With RPBE, we obtain for a single germanium atom on the (0001) face of cobalt a shortest adatom–Co bond length at the global-minimum site of 2.40 Å, a height above the topmost atom of the clean surface at the most stable adsorption site of 1.93 Å, a Bader charge in the ground-state adsorption site of 0.13 e, an abs(μ$_{spin}$) on the adatom (Hirshfeld, lowest site) of 0.21 Bohr magnetons and a ΔE(hcp − fcc) of -0.009 eV.